[r2SCAN+D3(BJ)] YMgAl₄ intermetallic [F4̄3m]: E_f = -0.27 eV/atom
[LDA] sodium tantalum bismuth oxide Na₂TaBiO₆ [Fm3̄m] (remark: doubtful: it includes the strain energy of another functional's geometry): E_f = -2.11 eV/atom
[r²SCAN] rubidium sodium iridium chloride Rb₂NaIrCl₆ [Fm3̄m]: E_f = -1.63 eV/atom
[AM05] Al₃Cu₂HfNiTi₂ [Amm2]: E_f = -0.42 eV/atom
[optB86b-vdW] potassium indium bromide K₃InBr₄ [I4/mmm] (remark: doubtful: it includes the strain energy of another functional's geometry): E_f = -1.73 eV/atom
[HSE06] Ca₂PdAu intermetallic [Amm2] (remark: doubtful: it includes the strain energy of another functional's geometry): E_f = -0.77 eV/atom
[r²SCAN] HfPtSSe₃Te₂Zr [Cm] (remark: doubtful: it includes the strain energy of another functional's geometry): E_f = -1.00 eV/atom
[MACE-MPA-0+D3(BJ) (machine-learned potential)] Be2CdHgS4 [I-4]: E_f = -0.77 eV/atom
[PBEsol+D3(BJ)] In₄N₃P [Cm] (remark: doubtful: it includes the strain energy of another functional's geometry): E_f = -0.08 eV/atom
[LDA] MgHfAuZn intermetallic [F4̄3m]: E_f = -0.42 eV/atom
[LDA] strontium niobium nickel arsenide SrNbNiAs₂ [I4̄m2] (remark: doubtful: it includes the strain energy of another functional's geometry): E_f = -0.69 eV/atom
[OFR2] Mo₃Ru₂Cu intermetallic [P4/mmm] (remark: doubtful: it includes the strain energy of another functional's geometry): E_f = 0.15 eV/atom
[PBEsol] SrYIr4 [F-43m]: E_f = -0.49 eV/atom
[LDA] tantalum palladium silicide Ta₂PdSi₂ [Immm]: E_f = -0.62 eV/atom
[PET-MAD-S 1.6 (machine-learned potential)] CuAlSiSe4 [I-4]: E_f = -0.66 eV/atom
[vdW-DF3-opt2] In2Al5As6Sb [R3m] (remark: doubtful: it includes the strain energy of another functional's geometry): E_f = -0.37 eV/atom
[r²SCAN] La2NbVO8 [I-4m2]: E_f = -3.37 eV/atom
[SOGGA] Hg₃SeTe₂ [P6₃mc]: E_f = -0.12 eV/atom
[HSE06] calcium tin antimonide Ca₂SnSb₂ [Immm]: E_f = -0.73 eV/atom
[r²SCAN] VMnIn₂ intermetallic [F4̄3m]: E_f = 0.41 eV/atom
[HSE06] calcium rhodium gallium germanide CaRh₃GaGe [P6̄m2]: E_f = -0.86 eV/atom
[r2SCAN+D3(BJ)-ATM] Hg₄S₂SeTe [Pm]: E_f = -0.21 eV/atom
[MACE-MPA-0 (machine-learned potential)] La3FeBi [R3m]: E_f = -0.44 eV/atom
[r2SCAN+rVV10] Pb2Cd2SeSTe2 [Pm]: E_f = -0.55 eV/atom
[LDA] cerium palladium arsenide CePdAs [P6₃/mmc]: E_f = -1.06 eV/atom
[LDA] MgMn3STe3 [C2]: E_f = -0.11 eV/atom
[LDA] BaSrPd₂Ga₂ intermetallic [P3̄m1] (remark: doubtful: it relaxed to a cell whose proportions differ from the given one's by over 8%): E_f = -0.67 eV/atom
[r2SCAN+D4] Cd₂SSe [I4̄2d]: E_f = -0.80 eV/atom
[HSE06] zirconium titanium molybdenum nitride ZrTiMo₂N₂ [Pm] (remark: doubtful: it includes the strain energy of another functional's geometry): E_f = -0.85 eV/atom
[PBEsol] zirconium molybdenum indium carbide Zr₃MoIn₂C₂ [P3m1]: E_f = -0.61 eV/atom
[r²SCAN] CoPdAu₂In intermetallic [P3m1] (remark: not the ground state): E_f = -0.07 eV/atom
[vdW-DF-cx] cesium lithium antimonide Cs₂LiSb [F4̄3m]: E_f = -0.51 eV/atom